ZnMgLi2As2 (space group P-4m2) / hybrid DFT (HSE06) / volume per atom 18.5 Å^3/atom
PtRu2 (space group P63/mmc) / DFT-PBEsol / volume per atom 13.9 Å^3/atom